Computed values

When the reaction CCl2(g) → CCl(g) + Cl(g) is calculated with PBE0-D3(BJ)//ωB97X-D3(BJ) (remark: not checked against measurements), the bond strength (BDE, 0 K) is 3.35 eV.